Simulation summary

HSE06 with spin–orbit coupling predicts that CB electrons in orthorhombic Ag1 C6 F5 (Cmcm, No. 63) has a maximum PF/τ at room temperature of 24 ×10¹⁰ W/(m K² s), a maximum PF/τ at 600 K of 38 ×10¹⁰ W/(m K² s) and a maximum PF/τ at 900 K of 46 ×10¹⁰ W/(m K² s).
HSE06 with spin–orbit coupling predicts that CB electrons in γ-GeSe has a maximum PF/τ at 600 K with a Seebeck coefficient of at least 100 μV/K in magnitude of 52 ×10¹⁰ W/(m K² s).